First-principles data

compound; case; theory; remark; result
dissociation of adsorbed SiH2Cl into adsorbed SiH2 and an adsorbed Cl atom on Si-terminated PtSi(011) (axes b < a < c); -; rev-vdW-DF2; not checked against measurements; reaction energy with each species adsorbed separately -0.34 eV
Sn_Zn + H near the interface of amorphous Al2O3 on amorphous InGaZn4O7; 2.3 Å deep in a-InGaZn4O7, measured from interface 1; TASK; "one site in one model; the glass itself may hold the carrier; the same calculation in HSE06 missed its lab check"; +3/+1 trap level above the valence band edge of amorphous InGaZn4O7 2.04 eV